Computed values

Crystal  System  Method  Remark  Result
clean Si(001)-2×1, with one Sb atom in the nearest like top site that isn't bonded to the site  reaction Si2H6(g) → Si2H5* + H* (dissociative adsorption) at the two atoms of one dimer (bare Si and bare Si), 2.36 nm² cell  r2SCAN+rVV10  -  Si-Si bond length of the newly formed bond in the product 2.34 Å; d_H-Si (new bond, final state) 1.49 Å
electron-impact ion-pair formation from gas-phase CF3O giving CF3⁺ and O⁻  parent molecule: trifluoromethoxy radical  ωB97M-V//ωB97X-D3(BJ)  not checked against measurements  minimum energy thermochemically required for the reaction at 0 K 11.73 eV
the reaction Mo(CO)(NO)* → Mo(CO)* + NO* on Mo(321)  -  RPBE//rev-vdW-DF2  -  E_a from the adsorbed reactant 0.73 eV
C in place of N at the 180° domain wall on (21-30) in wurtzite AlN  an IDB* with a kink every 2½ cells, whose step moves those kinks, at -2% biaxial strain across the polar axis, charge -1, one defect per 81 Å² of wall  r2SCAN on r2SCAN+rVV10 geometries  not checked against measurements; uncorrected for its images' field, which can attract the wall  trapping energy of the defect at the domain wall, positive if attractive 0.015 eV; magnitude of ΔE between the domains on either side of the wall 0.000 eV